Simulation summary

monoclinic ordered Hg₀.₇₅Zn₀.₂₅F (space group P2₁/c, no. 14) by r2SCAN+rVV10 → shear modulus μ 17 GPa, modulus of elasticity in tension 45 GPa
orthorhombic Y₂LaSiO₅N (space group Cmc2₁, no. 36) by r2SCAN → shear modulus μ 65 GPa, modulus of elasticity in tension 168 GPa
hexagonal manganese mononitride (MnN) (space group P6₃/mmc, no. 194) by r2SCAN → shear modulus μ 67 GPa, modulus of elasticity in tension 180 GPa
monoclinic ScBi₃S₆ (space group P2₁/c, no. 14) by r2SCAN+rVV10 → shear modulus μ 26 GPa, modulus of elasticity in tension 69 GPa
orthorhombic lanthanum orthotellurate (La₂TeO₆) (space group P2₁2₁2₁, no. 19) by PBEsol → shear modulus μ 47 GPa, modulus of elasticity in tension 124 GPa
tetragonal Ga₂Pt₂Ba₅O₅ (space group P4/mmm, no. 123) by r2SCAN → shear modulus μ 39 GPa, modulus of elasticity in tension 103 GPa
orthorhombic HfCuCsS₃ (space group Cmcm, no. 63) by r2SCAN+rVV10 → shear modulus μ 32 GPa, modulus of elasticity in tension 79 GPa
monoclinic Nb₂YC₃ (space group C2/m, no. 12) by r2SCAN → shear modulus μ 173 GPa, modulus of elasticity in tension 418 GPa